We ran r2SCAN meta-GGA on intermetallic HfNiPdIn (space group F-43m) and found that its density of states at the Fermi energy including spin-orbit interaction is 0.61 per eV per atom.

When Hf3Ru2Ir (space group P4/mmm) is calculated with r2SCAN meta-GGA, the density of states at the Fermi energy including spin-orbit interaction is 0.42 per eV per atom and the SOC-corrected cohesive energy is 7.01 eV per atom.

When intermetallic Hf8Ni3Ag (space group P4/mmm) is calculated with r2SCAN meta-GGA, the density of states at the Fermi energy including spin-orbit interaction is 0.65 per eV per atom.

When intermetallic Tm2Pt (space group Pnma) is calculated with r2SCAN meta-GGA, the density of states at the Fermi energy including spin-orbit interaction is 0.84 per eV per atom.